Computed values

Task: estimate the r²SCAN+rVV10 result for SiH2(NMe2)2 adsorbed on bare anatase TiO2(101) (intact molecule, surface coverage 0.86 nm^-2) (remark: partly dissociated, with a bond stretched by over 18%).
Answer: Bader charge on the adsorbate (net, positive for electron loss) 0.38 e and adsorption-induced vacuum level shift -0.67 eV